PBEsol with a finer k-mesh on r2SCAN+rVV10 geometries run on shorted capacitor of monoclinic (P21/c) ZrO2 (001) between Si-ended CoSi2(001) electrodes, 8 cation planes thick, clamped to the polar phase's lattice, twofold axis a along the polar phase's long axis, fluorite-type CoSi2 strained to fit the film, abrupt single-domain model (remark: not checked against measurements) finished: excess energy over the otherwise identical capacitor with a polar film = -33 meV per formula unit
RPBE on r2SCAN+rVV10 geometries run on Mo(110)/m-Hf0.5Zr0.5O2(001) (P21/c)/Mo(110) capacitor under short-circuit boundary conditions, 8 cation planes thick, ordered alloy, clamped to the polar phase's lattice, twofold axis a along the polar phase's long axis, bcc Mo strained to fit the film, abrupt single-domain model (remark: not checked against measurements) finished: excess energy over the otherwise identical capacitor with a polar film = -64 meV per formula unit, part of the energy relative to the polar capacitor that comes from the two interfaces and the field = 0.09 J/m²
PBEsol on r2SCAN+rVV10 geometries run on a shorted capacitor of monoclinic (P21/c) HfO2 (001) between Si-ended CoSi2(001) electrodes, 8 cation planes thick, clamped to the polar phase's lattice, twofold axis a along the polar phase's long axis, fluorite-type CoSi2 strained to fit the film, abrupt single-domain model (remark: not checked against measurements; the electrode is strained by up to 5.6%) finished: excess energy over the otherwise identical capacitor with a polar film = -35 meV per formula unit, part of the energy relative to the polar capacitor that comes from the two interfaces and the field = 0.18 J/m²
r2SCAN+rVV10 run on Mo(110)/m-ZrO2(001) (P21/c)/Mo(110) capacitor under short-circuit boundary conditions, 8 cation planes thick, clamped to the polar phase's lattice, twofold axis a along the polar phase's long axis, bcc Mo strained to fit the film, abrupt single-domain model (remark: not checked against measurements) finished: excess energy over the otherwise identical capacitor with a polar film = -7 meV per formula unit, part of the energy relative to the polar capacitor that comes from the two interfaces and the field = 0.22 J/m²